Computed values

At the DFT (r2SCAN) level, Mg on Hf's site next to S on O's site in monoclinic HfO2 (space group P21/c) (charge +2, on the O site with 3 Hf at 2.04 to 2.14 Å) (remark: such values missed their lab check) shows an initial-state shift in O 1s core-electron binding energy (ΔCEBE) from its perfect-crystal value, for a single atom 2.0 Å from the defect center of 2.57 eV, an initial-state shift in O 1s core-electron binding energy (ΔCEBE) from its perfect-crystal value, for a single atom 2.1 Å from the defect center of 2.46 eV, an initial-state shift in O 1s core-electron binding energy (ΔCEBE) from its perfect-crystal value, for a single atom 2.3 Å from the defect center of -0.10 eV, an initial-state shift in O 1s core-electron binding energy (ΔCEBE) from its perfect-crystal value, for a single atom 2.4 Å from the defect center of -0.01 eV, an initial-state ΔE_B(O 1s), defective minus perfect crystal, for a single atom 2.7 Å from the defect centre (lower signed value of 2 site types there) of 0.05 eV and an initial-state chemical shift of the oxygen 1s binding energy, referenced to the perfect lattice, for the atom with the higher value of 2 distinct kinds lying 2.7 Å from the centre of the defect of 0.12 eV.